Calculations on Pb₅S₅SeSn in #156 with PET-MAD-S 1.6 (machine-learned potential) yield a VRH shear modulus G of 26.63 GPa, a VRH Young's modulus of 68.70 GPa, a stiffness matrix element C11 of 88.42 GPa, a stiffness matrix element C12 of 31.61 GPa, a stiffness matrix element C13 of 43.76 GPa and a stiffness matrix element C33 of 75.59 GPa.

With HSEsol, we obtain for Pd₃Pt₄Si in #139 a calculated band gap of 0.00 eV.

With HLE16, we obtain for Cl₂I₄K₂Ti in #12 (keeping the K₂HfCl₂I₄ lattice) (remark: doubtful) a direction-averaged optical dielectric constant of 3.670 and a directionally averaged long-wavelength refractive index of 1.916.

Calculations on zinc-blende CdTe in F-43m (+1.6% uniaxial strain along [110]) with MACE-MPA-0 (machine-learned potential) yield a lowest optical phonon frequency at Γ (imaginary shown as negative) of 121.0 cm-1.